DFT results

Crystal  Symmetry  Functional  Result  measured
LuCuS$_2$  P3m1, trigonal  r²SCANh  high-frequency dielectric constant 6.93; min. optical phonon freq. (Γ point) 78 cm-1; highest optical phonon frequency for q → 0 including the nonanalytic term 362 cm-1  -
TaNbO$_4$  I4$_1$/a, tetragonal  HSE06  high-frequency dielectric constant 7.05; min. optical phonon freq. (Γ point) 65 cm-1; highest optical phonon frequency for q → 0 including the nonanalytic term 827 cm-1  -
brownmillerite-type Ca$_2$Al$_2$O$_5$  -  r2SCAN  high-frequency dielectric constant 3.21; minimum optical vibrational frequency 161 cm-1; highest optical phonon frequency for q → 0 including the nonanalytic term 900 cm-1; inverse effective dielectric constant (1/ε$_∞$ − 1/ε_0) 0.225  -
TaO(PO$_4$)  Pnma, orthorhombic  HSE06  high-frequency dielectric constant 3.18; min. optical phonon freq. (Γ point) 14 cm-1; highest optical phonon frequency for q → 0 including the nonanalytic term 1271 cm-1  -
BaCdGa$_4$O$_8$  Imm2, orthorhombic  r²SCANh  high-frequency dielectric constant 3.42; min. optical phonon freq. (Γ point) 80 cm-1; highest optical phonon frequency for q → 0 including the nonanalytic term 810 cm-1  -
Mn2FeCr3O8  R-3m  HSE06, on the structure from r²SCAN+U  high-frequency dielectric constant 4.66  -
CaAl$_2$O$_4$  Fd-3m, cubic  r2SCAN  high-frequency dielectric constant 3.14; minimum optical vibrational frequency 233 cm-1; highest optical phonon frequency for q → 0 including the nonanalytic term 802 cm-1; inverse effective dielectric constant (1/ε$_∞$ − 1/ε_0) 0.213  -
Zn$_2$InSbO$_6$  R3, rhombohedral  r2SCAN  high-frequency dielectric constant 4.30; min. optical phonon freq. (Γ point) 106 cm-1; highest optical phonon frequency for q → 0 including the nonanalytic term 706 cm-1  -
BiGaTeO$_6$  P312, trigonal  PBEsol  high-frequency dielectric constant 5.21; min. optical phonon freq. (Γ point) 105 cm-1; highest optical phonon frequency for q → 0 including the nonanalytic term 694 cm-1; static birefringence 0.691; lowest polar phonon frequency 105 cm-1  -
KCu$_2$TaSe$_4$  Ama2, orthorhombic  r2SCAN  high-frequency dielectric constant 5.57  -
Bi$_2$NiO$_6$  P312, trigonal  r²SCAN+U  high-frequency dielectric constant 9.93; min. optical phonon freq. (Γ point) 87 cm-1; highest optical phonon frequency for q → 0 including the nonanalytic term 600 cm-1; mean infrared-active phonon frequency 110 cm-1  -
B3 MgS  -  r2SCAN  high-frequency dielectric constant 3.76  MgS (rock salt, Fm-3m): electronic permittivity = 5.1
Y$_3$GaO$_6$  Cmc2$_1$, orthorhombic  r2SCAN  high-frequency dielectric constant 3.84; min. optical phonon freq. (Γ point) 93 cm-1; highest optical phonon frequency for q → 0 including the nonanalytic term 693 cm-1; mean infrared-active phonon frequency 257 cm-1  -
CuPt-ordered InGaP2  R3m  HSE06  high-frequency dielectric constant 9.14; min. optical phonon freq. (Γ point) 69 cm-1; highest optical phonon frequency for q → 0 including the nonanalytic term 385 cm-1  -
Ga$_2$Te$_3$  Cc, monoclinic  HSEsol  high-frequency dielectric constant 9.36; min. optical phonon freq. (Γ point) 40 cm-1; highest optical phonon frequency for q → 0 including the nonanalytic term 249 cm-1  -
Ca$_3$Al$_2$O$_6$  R3, rhombohedral  PBE0  high-frequency dielectric constant 2.84; min. optical phonon freq. (Γ point) 64 cm-1; highest optical phonon frequency for q → 0 including the nonanalytic term 973 cm-1  -
K4SnSe4  Pnma  r2SCAN  high-frequency dielectric constant 3.79  -
jadeite (NaAlSi2O6)  C2/c  r2SCAN  high-frequency dielectric constant 2.73; min. optical phonon freq. (Γ point) 129 cm-1; highest optical phonon frequency for q → 0 including the nonanalytic term 1185 cm-1; mean infrared-active phonon frequency 308 cm-1  -
CaSc$_2$O$_4$  Pnma, orthorhombic  r2SCAN  high-frequency dielectric constant 4.21; min. optical phonon freq. (Γ point) 106 cm-1; highest optical phonon frequency for q → 0 including the nonanalytic term 716 cm-1; mean infrared-active phonon frequency 235 cm-1; smallest eigenvalue of the total (electronic + ionic) static dielectric tensor 18.6  -
SiC$_4$N$_4$H$_{10}$  P2$_1$, monoclinic  r2SCAN  high-frequency dielectric constant 2.23; min. optical phonon freq. (Γ point) 13 cm-1; highest optical phonon frequency for q → 0 including the nonanalytic term 3258 cm-1; mean infrared-active phonon frequency 21 cm-1  -
BaCaTe$_4$  P4/nbm, tetragonal  HSE06  high-frequency dielectric constant 7.96; min. optical phonon freq. (Γ point) 35 cm-1; highest optical phonon frequency for q → 0 including the nonanalytic term 203 cm-1  -
LiNb$_2$O$_5$  Cmcm, orthorhombic  PBEsol+U  high-frequency dielectric constant 5.28; min. optical phonon freq. (Γ point) 60 cm-1; highest optical phonon frequency for q → 0 including the nonanalytic term 866 cm-1  -
wurtzite-derived Zn$_3$MoN$_4$  -  r2SCAN  high-frequency dielectric constant 7.04; min. optical phonon freq. (Γ point) 108 cm-1; highest optical phonon frequency for q → 0 including the nonanalytic term 849 cm-1  -
Lu$_3$CuO$_6$  P-1, triclinic  HSE06  high-frequency dielectric constant 4.65; min. optical phonon freq. (Γ point) 88 cm-1; highest optical phonon frequency for q → 0 including the nonanalytic term 698 cm-1; static birefringence 0.865; lowest polar phonon frequency 88 cm-1  -
AgIn(SeO$_4$)$_2$  C2/m, monoclinic  r2SCAN  high-frequency dielectric constant 3.28; min. optical phonon freq. (Γ point) 41 cm-1; highest optical phonon frequency for q → 0 including the nonanalytic term 960 cm-1; lowest polar phonon frequency 41 cm-1; static birefringence 1.11  -
V2O5  P4/n  r2SCAN  high-frequency dielectric constant 5.37; minimum optical vibrational frequency 96 cm-1; highest optical phonon frequency for q → 0 including the nonanalytic term 1069 cm-1; maximum refractive index n over all polarization directions 2.47; maximum principal value of the vanadium Born effective charge tensor 8.08 e  V2O5 (Pmmn): electronic permittivity = 4
tetragonal SrMoO$_4$  -  HSE06  high-frequency dielectric constant 3.27; min. optical phonon freq. (Γ point) 99 cm-1; highest optical phonon frequency for q → 0 including the nonanalytic term 942 cm-1  -
double perovskite Ba$_2$InSbO$_6$  -  r²SCANh  high-frequency dielectric constant 4.04; min. optical phonon freq. (Γ point) 73 cm-1; highest optical phonon frequency for q → 0 including the nonanalytic term 769 cm-1  -
Na$_2$Ga$_2$GeS$_6$  Fdd2, orthorhombic  r2SCAN  high-frequency dielectric constant 4.28; min. optical phonon freq. (Γ point) 38 cm-1; highest optical phonon frequency for q → 0 including the nonanalytic term 416 cm-1; mean infrared-active phonon frequency 98 cm-1  -
Cd4ZnS5  R3m  r2SCAN  high-frequency dielectric constant 5.51; min. optical phonon freq. (Γ point) 29 cm-1; maximum phonon frequency ω$_{max}$ 329 cm-1  -
BaNd$_2$O$_4$  Pnma, orthorhombic  r2SCAN  high-frequency dielectric constant 4.21; min. optical phonon freq. (Γ point) 47 cm-1; highest optical phonon frequency for q → 0 including the nonanalytic term 571 cm-1  -
Y$_2$ZrO$_5$  Pnma, orthorhombic  r2SCAN  high-frequency dielectric constant 4.67; min. optical phonon freq. (Γ point) 76 cm-1; highest optical phonon frequency for q → 0 including the nonanalytic term 674 cm-1  -